Rb2AgNbS4, (010)-cut slab, about 14 Å thick, with Te for the outermost S by HSE06 hybrid DFT -> ionisation energy 5.30 eV
potassium hydrosulfide (KHS) (Cmcm, #63), (100) facet, 4.6 Å film by r2SCAN meta-GGA -> ionisation energy 4.95 eV